Within optB88-vdW//rev-vdW-DF2, the reaction BH3* → BH2* + H* on Rh(211) precovered with 5.6 Cl per nm² (1.07 nm² cell) (remark: the same calculation in rev-vdW-DF2 missed its lab check on clean surfaces' barriers; any barrier to entering the layer is left out; the top lies below the separated reactants or products) is found to have a transition-state energy relative to the gas-phase reactant of -1.58 eV.
Mo(C6H6)2(a) → Mo(C6H6)(a) + C6H6(a) on Mo(110) precovered with 9.1 × 10¹⁴ CO/cm² (1.75 nm² cell) was studied in RPBE//rev-vdW-DF2 (remark: the barrier may be too high, as the path starts above the reactants' lowest state; the path may rise further; any barrier to entering the layer is left out; only an estimate, as no saddle converged), where its transition-state energy relative to the gas-phase reactant equals 1.88 eV.
the transfer of one hydrogen atom from HCOOH* to the surface, leaving HCOO*, on Ru(10-15) initially covered with 1.8 EtCp groups/nm² (1.69 nm² cell) was studied in optB88-vdW//rev-vdW-DF2 (remark: the same calculation in rev-vdW-DF2 missed its lab check on clean surfaces' barriers; any barrier to entering the layer is left out), where its transition-state energy relative to the gas-phase reactant equals -0.91 eV.